Sn_Ga with an additional H near the a-SiO2/a-InGaZnO4 interface, model 2, 6.3 Å into the amorphous InGaZnO4 from interface 1 / HISS (remark: one site in one model; shallow levels aren't counted) / q for E_VBM ≤ E_F ≤ E_CBM in a-InGaZnO4 2 e
Ti replacing Ga near the interface of an amorphous Al2O3 layer on amorphous InGaZnO4, 2.2 Å into the amorphous InGaZnO4 from interface 1 / HISS (remark: one site in one model; shallow levels aren't counted) / q for E_VBM ≤ E_F ≤ E_CBM in a-InGaZnO4 1 e